DFT results

Compound; Space group; Method; Volume [Å³ per atom]
tetragonal Cs2K2Mg4Sb3As; I4mm; SCAN; 33.5